Simulation summary

Crystal, Symmetry, System, Method, Remark, Result
francium rhodium fluoride FrRhF₆, "R3̄, rhombohedral", "sulfur replacing fluorine, 1 in 18", PBEsol, doubtful: the cell isn't fully relaxed, density of states N(E) averaged over approximately EF ± 0.4 eV 0.482 states/eV per atom; spin polarisation near the Fermi level -67.19 %; cell spin magnetic moment 1.28 μ_B; max. atomic spin moment ms 1.011 μ_B
D022 NbAl₃, -, "rhodium replacing niobium, 1 in 9", PBEsol, -, density of states N(E) averaged over approximately EF ± 0.4 eV 0.199 states/eV per atom
Ti-Ag-Cu-Al compound Ti₄AgCu₃Al₄, "Amm2, orthorhombic", -, HSE12, -, density of states N(E) averaged over approximately EF ± 0.4 eV 0.318 states/eV per atom; spin polarisation near the Fermi level 3.03 %; max. atomic spin moment ms 1.320 μ_B
Sc-Pd-Ga compound ScPdGa₄, "P2₁/m, monoclinic", "silicon replacing gallium (5-fold site), 1 in 16", HSE06, -, density of states N(E) averaged over approximately EF ± 0.4 eV 0.235 states/eV per atom
gold indium tin antimonide Au₄InSnSb₂, "I4/mmm, tetragonal", -, r2SCAN-L, -, density of states N(E) averaged over approximately EF ± 0.4 eV 0.468 states/eV per atom
Co-Ru-Cu-Al compound CoRuCuAl₃, "I4/mmm, tetragonal", -, mBEEF, "doubtful: the average over energy may be far from the value at the Fermi level itself, and can even change the other way", density of states N(E) averaged over approximately EF ± 0.4 eV 0.293 states/eV per atom
Au-Ag-Sn compound Au₃Ag₇Sn, "P3m1, trigonal", -, r2SCAN, -, density of states N(E) averaged over approximately EF ± 0.4 eV 0.279 states/eV per atom
Ru-Pt-Pd compound RuPt₉Pd₂, "P4/mmm, tetragonal", "gold replacing platinum (site 1 of 4), 1 in 18", PBEsol, -, density of states N(E) averaged over approximately EF ± 0.4 eV 1.405 states/eV per atom
Zr-Pt-Al compound ZrPtAl, "P6̄2m, hexagonal", -, PBEsol+SOC, "doubtful: the cells may differ in a second way, such as a distortion that only some of them made, so their differences needn't come from the stated change", density of states N(E) averaged over approximately EF ± 0.4 eV 0.599 states/eV per atom
In₂AsSb, "P4/nmm, tetragonal", "nitrogen replacing arsenic, 1 in 8", HSE06, -, density of states N(E) averaged over approximately EF ± 0.4 eV 0.287 states/eV per atom
Ag-In-Sn compound Ag₃In₄Sn, "P3m1, trigonal", -, SOGGA11, doubtful, density of states N(E) averaged over approximately EF ± 0.4 eV 0.378 states/eV per atom
Ba-Sr-Pd-Ag compound BaSrPdAg, "F4̄3m, cubic", "nickel replacing silver, 1 in 8", HSE06, -, density of states N(E) averaged over approximately EF ± 0.4 eV 0.430 states/eV per atom
Ta₂CN, "P6̄m2, hexagonal", "oxygen replacing nitrogen (site 2 of 2), 25% O", r2SCAN-L, -, density of states N(E) averaged over approximately EF ± 0.4 eV 0.404 states/eV per atom
Ta-Nb-Sn compound TaNbSn₄, "I4/mcm, tetragonal", "neutral niobium on the tin site, 24-atom cell", r2SCAN, -, density of states N(E) averaged over approximately EF ± 0.4 eV 0.550 states/eV per atom
Ti4BTe2, I4/m, -, mBEEF, -, density of states N(E) averaged over approximately EF ± 0.4 eV 0.818 states/eV per atom
Zr3VS8, R-3m, -, PBEsol+SOC, -, density of states N(E) averaged over approximately EF ± 0.4 eV 0.342 states/eV per atom; max. atomic spin moment ms 0.990 μ_B; magnitude of the largest atomic orbital magnetic moment 0.025 μ_B
Y-Ag-Al compound YAg₅Al₇, "C2, monoclinic", "neutral vacant silver site (next to 4 Ag and 6 Al), 26-atom cell", r2SCAN, -, density of states N(E) averaged over approximately EF ± 0.4 eV 0.256 states/eV per atom
hafnium manganese antimonide Hf₅MnSb₂, "C2/c, monoclinic", "neutral vacant manganese site, 32-atom cell", r2SCAN, -, density of states N(E) averaged over approximately EF ± 0.4 eV 0.821 states/eV per atom; spin polarisation near the Fermi level 14.14 %; max. atomic spin moment ms 2.817 μ_B
BaAuSn, Imm2, -, PBEsol, -, density of states N(E) averaged over approximately EF ± 0.4 eV 0.401 states/eV per atom
Ca-Mg-Zn-Al compound CaMgZn₂Al₂, "P3̄m1, trigonal", "gallium replacing zinc, 1 in 12", PBEsol, -, density of states N(E) averaged over approximately EF ± 0.4 eV 0.388 states/eV per atom
Ba-Mg-Pd compound BaMg₄Pd, "Pmma, orthorhombic", -, optB88-vdW, -, density of states N(E) averaged over approximately EF ± 0.4 eV 0.601 states/eV per atom
Fe-Pt-Ga compound FePt₂Ga, "I4/mmm, tetragonal", -, r2SCAN, -, density of states N(E) averaged over approximately EF ± 0.4 eV 0.447 states/eV per atom; spin polarisation near the Fermi level -53.61 %; max. atomic spin moment ms 3.180 μ_B
Sr-Pd-In compound SrPd₂In, "P6₃/mmc, hexagonal", "neutral vacant strontium site, 32-atom cell", HSE12, -, density of states N(E) averaged over approximately EF ± 0.4 eV 0.349 states/eV per atom
Ta₄Se₉S₃, "Pm, monoclinic", -, r2SCAN+D3(BJ), -, density of states N(E) averaged over approximately EF ± 0.4 eV 0.187 states/eV per atom; ΔE_mix vs. P21/m TaSe₃ and P21/m TaS₃ 6.733 meV/atom